First-principles data

rev-vdW-DF2 predicts that Zr in place of one Ir atom 2.3 Å below the Al/Ir-terminated IrAl(110) surface has a Zr z-coordinate relative to the top atoms of the clean slab (positive towards vacuum) of -1.87 Å, a Δr(Zr) relative to the lattice site of 0.47 Å, a Zr–Ir NN distance of 2.61 Å, a Zr–Al NN distance of 2.79 Å, a net Bader charge of Zr of 1.34 e and a maximal displacement magnitude among host atoms of 0.52 Å.